Calculated properties

Compound	Space group	Case	Theory	Remark	Result
Y2AgSn	P4/mmm	neutral Sn vacancy, 32-atom cell	r²SCAN	-	mean outward shift of the defect site's first shell of neighbours -0.020 Å; largest shift of a host atom 0.117 Å
GdNbO4	I41/a	(001) surface, 8.3 Å film	HSE	-	magnetic moment 1.17 μB/atom
(010)-oriented Co$_2$PtNi$_3$ surface	Amm2	3.9 Å film	HSEsol	doubtful: the run may have ended in a false, metastable or unconverged electronic or spin state	density of states within about 0.2 eV of the Fermi level 0.185 states/eV per atom; spin polarisation near the Fermi level 11.02 %; largest spin moment on one atom 2.305 μB
(11-20)-oriented AuCuGa$_2$O$_4$ surface	P-6m2	4.5 Å film	HISS+SOC	doubtful: it includes the strain energy of another functional's geometry	surface energy 1.10 J/m2
Ti$_2$MoPd	P4/mmm	$\mathrm{Re_{Mo}}$ defect, 1 in 8	AM05	doubtful: it includes the strain energy of another functional's geometry	substitution energy -0.60 eV
Ta$_4$AlS$_8$	F-43m	vanadium replacing Ta, 6.25% V	GGA-PBEsol	-	density of states within about 0.4 eV of the Fermi level 0.427 states/eV per atom
(010)-oriented TiVO$_4$ surface	P2$_1$/m	3.7 Å film	HISS	-	magnetic moment 0.17 μB/atom
SrB2S4	Cc	N substituting for S (site 2 of 4), 1 in 24	HSE	-	theoretical widest gap near the Fermi level 2.032 eV; theoretical gap between filled and empty levels 2.032 eV; net spin moment of the cell 1 μB